{"compound": "C₆H₂₆As₂Mn₃N₈S₆", "space_group": "P1̄, #2", "method": "HSE06", "calculated least direct gap [eV]": 3.12}
{"compound": "MgCrIr₄Ga₂", "space_group": "P4/mmm, #123", "method": "r2SCAN", "states at the Fermi level per eV per atom of its element (Cr 3d)": 0.60, "states at the Fermi level per eV per atom of its element (Ir 5d)": 0.24, "states at the Fermi level per eV per atom of its element (Ga 4s)": 0.006, "states at the Fermi level per eV per atom of its element (Ga 4p)": 0.037}